Computed values

a-Ti₀.₃₃Si₀.₆₇/Si interface model 2 with In_Si in plane 4 (site 1, 4 Si in the first shell) by DFT-r2SCAN => volume added by the dopant 4.65 Å³, energy left once the dopant is taken out 0.00014 eV, volume change left once the dopant is taken out, in size 0.47 Å³
Σ3(112) W bicrystal with B inserted at grain-boundary interstitial site 1 (2× supercell) by PET-MAD (a learned potential) => segregation energy per defect -1.47 eV, boundary energy -0.217 J/m², excess volume 0.339 Å